Simulation summary

[r2SCAN] Mg2TaIr3 [No. 65]: D(EF) with spin-orbit interaction = 0.17 per eV per atom, cohesive energy including spin-orbit coupling = 5.65 eV/atom
[r2SCAN] Mg4IrAg [No. 12]: D(EF) with spin-orbit interaction = 0.30 per eV per atom
[r2SCAN] Pt9InGa2 [No. 123]: D(EF) with spin-orbit interaction = 0.64 per eV per atom
[r2SCAN] Ti5VSb2 [No. 115]: D(EF) with spin-orbit interaction = 1.06 per eV per atom